Simulation summary

PtTeCl2 (P-1), sheet, 4 layers; TASK; electron affinity: 5.43 eV
CsBH4 (F-43m), (001) surface, 14.4 Å film; DFT-HSE06; electron affinity: 0.62 eV